Simulation summary

PET-OMat-S (machine-learned potential) predicts that YScAlN3 [P3m1] has a Voigt–Reuss–Hill shear modulus of 105.7 GPa, a Young's modulus (Voigt–Reuss–Hill average) of 266.5 GPa, a single-crystal elastic constant C11 of 342.2 GPa, a single-crystal elastic constant C12 of 127.2 GPa, a single-crystal elastic constant C13 of 82.78 GPa and a single-crystal elastic constant C33 of 400.4 GPa. PET-OMAD-S (machine-learned potential) gives Zr4NbN5 [R-3m] a Voigt–Reuss–Hill shear modulus of 133.4 GPa, a Young's modulus (Voigt–Reuss–Hill average) of 340.4 GPa, a single-crystal elastic constant C11 of 415.8 GPa, a single-crystal elastic constant C12 of 142.7 GPa, a single-crystal elastic constant C13 of 196.0 GPa and a single-crystal elastic constant C33 of 372.3 GPa. PBEsol gives SnSi5 [P3m1] a Voigt–Reuss–Hill shear modulus of 46.13 GPa, a Young's modulus (Voigt–Reuss–Hill average) of 115.8 GPa, a single-crystal elastic constant C11 of 141.6 GPa, a single-crystal elastic constant C12 of 50.97 GPa, a single-crystal elastic constant C13 of 40.14 GPa and a single-crystal elastic constant C33 of 165.8 GPa. SevenNet-0 (machine-learned potential) gives CoBi2SnO6 [R3] a Voigt–Reuss–Hill shear modulus of 28.65 GPa, a Young's modulus (Voigt–Reuss–Hill average) of 77.12 GPa, a single-crystal elastic constant C11 of 156.4 GPa, a single-crystal elastic constant C12 of 100.1 GPa, a single-crystal elastic constant C13 of 43.46 GPa and a single-crystal elastic constant C33 of 103.8 GPa. rigid-ion Morse (force field) predicts that Mg4Zn3O7 [C2/m] (C2/m order with 52% unlike pairs) has a Voigt–Reuss–Hill shear modulus of 105.7 GPa, a Young's modulus (Voigt–Reuss–Hill average) of 264.3 GPa and a ΔE relative to the Cm configuration of 0.471 meV/atom. PET-OMat-S (machine-learned potential) predicts that Ta2Ru3Al3 [Pmmm] has a Voigt–Reuss–Hill shear modulus of 55.69 GPa, a Young's modulus (Voigt–Reuss–Hill average) of 152.2 GPa, a Hill-averaged Poisson ratio of 0.367, a v_L (polycrystal) of 5.090 km/s, a polycrystalline shear wave velocity of 2.336 km/s and an elastic Debye temperature θ_D of 316.5 K. MACE-MPA-0 (machine-learned potential) predicts that BaAl2SnO6 [P4/mmm] has a Voigt–Reuss–Hill shear modulus of 36.81 GPa, a Young's modulus (Voigt–Reuss–Hill average) of 102.7 GPa, a single-crystal elastic constant C11 of 193.7 GPa, a single-crystal elastic constant C12 of 177.7 GPa, a single-crystal elastic constant C13 of 112.8 GPa and a single-crystal elastic constant C33 of 279.9 GPa. PBE gives YIn3N4 [Pm-3m] a Voigt–Reuss–Hill shear modulus of 95.62 GPa, a Young's modulus (Voigt–Reuss–Hill average) of 237.3 GPa, a single-crystal elastic constant C11 of 255.5 GPa, a single-crystal elastic constant C12 of 101.4 GPa, a single-crystal elastic constant C44 of 110.5 GPa and a Hill-averaged Poisson ratio of 0.241. MACE-MPA-0 (machine-learned potential) gives PtIrSi2 [Pmn21] a Voigt–Reuss–Hill shear modulus of 88.92 GPa and a Young's modulus (Voigt–Reuss–Hill average) of 234.2 GPa. PET-OMAD-S (machine-learned potential) predicts that In3GaP4 [P-43m] has a Voigt–Reuss–Hill shear modulus of 32.16 GPa, a Young's modulus (Voigt–Reuss–Hill average) of 83.19 GPa, a single-crystal elastic constant C11 of 95.56 GPa, a single-crystal elastic constant C12 of 52.90 GPa, a single-crystal elastic constant C44 of 42.35 GPa and a Hill-averaged Poisson ratio of 0.293. Stillinger-Weber (force field) gives Cd2HgZnSe4 [Cm] a Voigt–Reuss–Hill shear modulus of 27.46 GPa, a Young's modulus (Voigt–Reuss–Hill average) of 70.85 GPa, a Hill-averaged Poisson ratio of 0.290, a v_L (polycrystal) of 3.833 km/s, a polycrystalline shear wave velocity of 2.084 km/s and an elastic Debye temperature θ_D of 232.2 K. PET-OMAD-S (machine-learned potential) gives WVSi2 [Pmm2] a Voigt–Reuss–Hill shear modulus of 60.03 GPa, a Young's modulus (Voigt–Reuss–Hill average) of 163.8 GPa, a Hill-averaged Poisson ratio of 0.364, a v_L (polycrystal) of 5.654 km/s, a polycrystalline shear wave velocity of 2.614 km/s and an elastic Debye temperature θ_D of 365.9 K. PET-OMat-S (machine-learned potential) predicts that CoNi3AgCd3 [P4mm] has a Voigt–Reuss–Hill shear modulus of 25.28 GPa, a Young's modulus (Voigt–Reuss–Hill average) of 69.56 GPa, a single-crystal elastic constant C11 of 120.0 GPa, a single-crystal elastic constant C12 of 67.60 GPa, a single-crystal elastic constant C13 of 89.46 GPa and a single-crystal elastic constant C33 of 110.0 GPa. PBE gives CuAu-type InGaAs2 (remark: doubtful) a Voigt–Reuss–Hill shear modulus of 28.91 GPa, a Young's modulus (Voigt–Reuss–Hill average) of 73.53 GPa, a single-crystal elastic constant C11 of 93.58 GPa, a single-crystal elastic constant C12 of 27.03 GPa, a single-crystal elastic constant C13 of 39.53 GPa and a single-crystal elastic constant C33 of 83.57 GPa. MACE-MPA-0+D3(BJ) (machine-learned potential) predicts that Sn2TiS3Se3 [P3m1] has a Voigt–Reuss–Hill shear modulus of 21.10 GPa, a Young's modulus (Voigt–Reuss–Hill average) of 52.18 GPa, a single-crystal elastic constant C11 of 121.2 GPa, a single-crystal elastic constant C12 of 39.83 GPa, a single-crystal elastic constant C13 of 7.30 GPa and a single-crystal elastic constant C33 of 28.73 GPa. PET-OMat-S (machine-learned potential) gives Be4PdZn [F-43m] a Voigt–Reuss–Hill shear modulus of 108.5 GPa, a Young's modulus (Voigt–Reuss–Hill average) of 259.4 GPa, a single-crystal elastic constant C11 of 283.4 GPa, a single-crystal elastic constant C12 of 70.89 GPa and a single-crystal elastic constant C44 of 110.0 GPa. rigid-ion Morse (force field) gives SOD-magnesia a Voigt–Reuss–Hill shear modulus of 20.28 GPa, a Young's modulus (Voigt–Reuss–Hill average) of 56.75 GPa and a ΔE relative to the B1 phase of 260.7 meV/atom. Measurements on MgO (Fm-3m) find a Young's modulus of 303.4 GPa (ceramic). Measurements on MgO (periclase, Fm-3m) find a shear modulus of 130.3 GPa (298 K, isotropic average). PET-OMat-S (machine-learned potential) predicts that WPd2NiSi2 [P3m1] has a Voigt–Reuss–Hill shear modulus of 23.02 GPa, a Young's modulus (Voigt–Reuss–Hill average) of 66.25 GPa, a single-crystal elastic constant C11 of 237.9 GPa, a single-crystal elastic constant C12 of 212.5 GPa, a single-crystal elastic constant C13 of 103.8 GPa and a single-crystal elastic constant C33 of 315.1 GPa. MACE-MPA-0 (machine-learned potential) gives AgAuY2O4 [P-6m2] a Voigt–Reuss–Hill shear modulus of 30.45 GPa, a Young's modulus (Voigt–Reuss–Hill average) of 83.30 GPa, a single-crystal elastic constant C11 of 158.4 GPa, a single-crystal elastic constant C12 of 62.64 GPa, a single-crystal elastic constant C13 of 73.62 GPa and a single-crystal elastic constant C33 of 225.8 GPa. GFN1-xTB (tight binding) predicts that SnSi7 [P-4m2] (on the lattice of GeSi7) has a Voigt–Reuss–Hill shear modulus of 36.54 GPa, a Young's modulus (Voigt–Reuss–Hill average) of 97.71 GPa, a single-crystal elastic constant C11 of 158.5 GPa, a single-crystal elastic constant C12 of 58.18 GPa, a single-crystal elastic constant C13 of 82.15 GPa and a single-crystal elastic constant C33 of 138.3 GPa. MACE-MPA-0+D3(BJ) (machine-learned potential) predicts that MgCdZn2Te4 [Pm] has a Voigt–Reuss–Hill shear modulus of 15.34 GPa and a Young's modulus (Voigt–Reuss–Hill average) of 41.34 GPa. PET-OMat-S (machine-learned potential) gives Ni3Cu3Si2 [Pmm2] a Voigt–Reuss–Hill shear modulus of 53.27 GPa, a Young's modulus (Voigt–Reuss–Hill average) of 145.2 GPa, a Hill-averaged Poisson ratio of 0.363, a v_L (polycrystal) of 5.639 km/s, a polycrystalline shear wave velocity of 2.615 km/s and an elastic Debye temperature θ_D of 391.1 K. MACE-MPA-0 (machine-learned potential) predicts that Li3SbNi2O6 [C2/c] has a Voigt–Reuss–Hill shear modulus of 56.61 GPa, a Young's modulus (Voigt–Reuss–Hill average) of 143.7 GPa, a highest Gamma-point phonon wavenumber of the calculated cell of 638.7 cm-1, a relative energy vs. the C2/m ordering with 67% heteroatomic pairs of 77.58 meV/atom, a Hill-averaged Poisson ratio of 0.269 and a v_L (polycrystal) of 6.022 km/s. vdW-DF gives trigonal LN a Voigt–Reuss–Hill shear modulus of 48.38 GPa, a Young's modulus (Voigt–Reuss–Hill average) of 124.9 GPa, a single-crystal elastic constant C11 of 180.4 GPa, a single-crystal elastic constant C12 of 57.08 GPa, a single-crystal elastic constant C13 of 55.56 GPa and a single-crystal elastic constant C33 of 200.7 GPa. In experiments on it, the shear modulus is 68 GPa, the Young's modulus is 170 GPa, the C11 is 203 GPa (single crystal, constant field), the C12 is 53 GPa (single crystal, constant field), the C13 is 75 GPa (single crystal, constant field) and the C33 is 242 GPa (single crystal, 298 K).